DFT results

At the DFT-r2SCAN level, Cl1 N1 Zn2 (Pna2_1) shows a refractive indices for light polarised (along a) of 2.056, a refractive indices for light polarised (along b) of 2.092 and a refractive indices for light polarised (along c) of 2.104. At the DFT-r2SCAN level, Si2Te3S (Cm) shows a refractive indices for light polarised (at θ = 0° from z and φ = 0° from x) of 2.161, a refractive indices for light polarised (along a) of 2.491 and a refractive indices for light polarised (along b) of 2.787. According to DFT-r2SCAN, calcium dialuminate (Pmn2_1) has a refractive indices for light polarised (along a) of 1.616, a refractive indices for light polarised (along b) of 1.630 and a refractive indices for light polarised (along c) of 1.609. In experiments on CaAl4O7 (C2/c), the refractive index is 1.64 (single crystal, approximate, 0.4% Nd). According to DFT-r2SCAN, K2 O9 Si3 Ti1 (R3) has a refractive indices for light polarised (across c) of 1.694 and a refractive indices for light polarised (along c) of 1.638. According to DFT-r2SCAN, Ca1 Ga3 La1 S7 (P2_1) has a refractive indices for light polarised (along b) of 2.270, a refractive indices for light polarised (at θ = 14° from z and φ = 0° from x) of 2.271 and a refractive indices for light polarised (at θ = 76° from z and φ = 180° from x) of 2.327. At the DFT-r2SCAN level, Cs1 S4 Si1 Tb1 (P2_12_12_1) shows a refractive indices for light polarised (along a) of 2.162, a refractive indices for light polarised (along b) of 2.121 and a refractive indices for light polarised (along c) of 1.953. According to DFT-r2SCAN, Cu4 Hf1 Se4 (I-42m) has a refractive indices for light polarised (across c) of 2.858 and a refractive indices for light polarised (along c) of 2.870. According to DFT-r2SCAN, La4 O4 S2 Se1 (Amm2) has a refractive indices for light polarised (along a) of 2.647, a refractive indices for light polarised (along b) of 2.263 and a refractive indices for light polarised (along c) of 2.179. According to DFT-r2SCAN, Cd1 Te2 Zn1 (Cm) has a refractive indices for light polarised (along b) of 2.729, a refractive indices for light polarised (at θ = 35° from z and φ = 180° from x) of 2.737 and a refractive indices for light polarised (at θ = 55° from z and φ = 0° from x) of 2.759. At the DFT-r2SCAN level, Al2 Ge1 O7 Sr2 (P2_1) shows a refractive indices for light polarised (at θ = 1° from z and φ = 0° from x) of 1.699, a refractive indices for light polarised (along b) of 1.700 and a refractive indices for light polarised (at θ = 89° from z and φ = 180° from x) of 1.702. According to r²SCAN and r²SCAN+rVV10, O7 S1 Te2 (Pmn2_1) has a refractive indices for light polarised (along a) of 2.061, a refractive indices for light polarised (along b) of 1.987 and a refractive indices for light polarised (along c) of 2.027. At the DFT-r2SCAN level, Li2 Se3 Sn1 (Cc) shows a refractive indices for light polarised (at θ = 66° from z and φ = 0° from x) of 2.226, a refractive indices for light polarised (along b) of 2.279 and a refractive indices for light polarised (at θ = 24° from z and φ = 180° from x) of 2.337. At the DFT-r2SCAN level, Ag2 Ba1 Hf1 S4 (I222) shows a refractive indices for light polarised (along a) of 2.514, a refractive indices for light polarised (along b) of 2.489 and a refractive indices for light polarised (along c) of 2.421. At the DFT-r2SCAN level, K2 O19 Si8 Zn2 (C2) shows a refractive indices for light polarised (at θ = 58° from z and φ = 0° from x) of 1.570, a refractive indices for light polarised (along b) of 1.571 and a refractive indices for light polarised (at θ = 32° from z and φ = 180° from x) of 1.580. At the DFT-r2SCAN level, N1 Na5 O4 W1 (Cmc2_1) shows a refractive indices for light polarised (along a) of 1.734, a refractive indices for light polarised (along b) of 1.739 and a refractive indices for light polarised (along c) of 1.719. According to DFT-r2SCAN, Ba1 O6 Pd1 Te1 (P312) has a refractive indices for light polarised (across c) of 2.235 and a refractive indices for light polarised (along c) of 1.808. At the DFT-r2SCAN level, wurtzite-stannite copper zinc germanium sulfide shows a refractive indices for light polarised (along a) of 2.692, a refractive indices for light polarised (along b) of 2.799 and a refractive indices for light polarised (along c) of 2.837. In the lab, Cu2ZnGeS4 (phase not stated) shows a refractive index of 2.65 (at 886 nm, at photon energy 1.4 eV). According to DFT-r2SCAN, Li2GeO3 (Cmc21) has a refractive indices for light polarised (along a) of 1.680, a refractive indices for light polarised (along b) of 1.679 and a refractive indices for light polarised (along c) of 1.715. Experiment gives it a refractive index of 1.73 (orthorhombic, at 589 nm) and a refractive index of 1.73 (orthorhombic, at 589 nm, single value). At the DFT-r2SCAN level, strontium bromate (Cc) shows a refractive indices for light polarised (at θ = 82° from z and φ = 180° from x) of 1.680, a refractive indices for light polarised (along b) of 1.692 and a refractive indices for light polarised (at θ = 8° from z and φ = 0° from x) of 1.726. At the DFT-r2SCAN level, CsMoO3(IO3) (Pna21) shows a refractive indices for light polarised (along a) of 1.956, a refractive indices for light polarised (along b) of 1.892 and a refractive indices for light polarised (along c) of 1.982. At the r²SCAN and r²SCAN+rVV10 level, wurtzite cadmium telluride shows a refractive indices for light polarised (across c) of 2.689 and a refractive indices for light polarised (along c) of 2.711. Measurements on CdTe (F-43m) find a refractive index of 2.75 (at 1400 nm). Measurements on CdTe (zincblende, F-43m) find a refractive index of 2.6 (infrared). At the DFT-r2SCAN level, Ba(BF4)(PF6) (P-62m) shows a refractive indices for light polarised (across c) of 1.358 and a refractive indices for light polarised (along c) of 1.361. According to DFT-r2SCAN, Al1 Lu3 O6 (Cmc2_1) has a refractive indices for light polarised (along a) of 1.949, a refractive indices for light polarised (along b) of 1.931 and a refractive indices for light polarised (along c) of 1.950. At the DFT-r2SCAN level, Bi2 Mg1 Sr2 (Cmc2_1) shows a refractive indices for light polarised (along a) of 3.181, a refractive indices for light polarised (along b) of 3.136 and a refractive indices for light polarised (along c) of 3.141. According to DFT-r2SCAN, Sr2MgBiP (Cmc21) has a refractive indices for light polarised (along a) of 2.972, a refractive indices for light polarised (along b) of 2.924 and a refractive indices for light polarised (along c) of 2.856. According to DFT-r2SCAN, As1 F1 O1 (P2_1) has a refractive indices for light polarised (at θ = 75° from z and φ = 0° from x) of 1.623, a refractive indices for light polarised (along c) of 1.685 and a refractive indices for light polarised (along b) of 1.778. According to DFT-r2SCAN, SrAu2GeS4 (I222) has a refractive indices for light polarised (along a) of 2.670, a refractive indices for light polarised (along b) of 2.367 and a refractive indices for light polarised (along c) of 2.492. According to DFT-r2SCAN, In2 O6 Ti1 Zn1 (R3) has a refractive indices for light polarised (across c) of 2.236 and a refractive indices for light polarised (along c) of 2.119. At the DFT-r2SCAN level, Nb2O5 (C2) shows a refractive indices for light polarised (along b) of 2.319, a refractive indices for light polarised (at θ = 74° from z and φ = 180° from x) of 2.431 and a refractive indices for light polarised (at θ = 16° from z and φ = 0° from x) of 2.732. In experiments on Nb2O5 (B, C2/c), the refractive index is 2.64 (at 632.8 nm). At the r²SCAN and r²SCAN+rVV10 level, MgCd3Te4 (I-42m) shows a refractive indices for light polarised (across c) of 2.584 and a refractive indices for light polarised (along c) of 2.581. According to DFT-r2SCAN, Be1 O4 Zn3 (Pmn2_1) has a refractive indices for light polarised (along a) of 1.950, a refractive indices for light polarised (along b) of 1.949 and a refractive indices for light polarised (along c) of 1.969. According to DFT-r2SCAN, Ba3 F16 Mg4 Sr1 (Cm) has a refractive indices for light polarised (at θ = 53° from z and φ = 0° from x) of 1.466, a refractive indices for light polarised (at θ = 37° from z and φ = 180° from x) of 1.485 and a refractive indices for light polarised (along b) of 1.493.